Calculated properties

| formula | symmetry | functional | energy of formation [eV/atom] |
|---|---|---|---|
| BaZnCO₃F₂ | #176 | r2SCAN+D4 | -2.6 |
| ScHfPtPd | F-43m | DFT (PBEsol) | -0.9 |